First-principles data

We ran LDA on an antifluorite Li2Te(111) slab (3.7 Å thick film) (remark: doubtful: it includes the strain energy of another functional's geometry) and found that its γ_surf is 0.37 J/m2.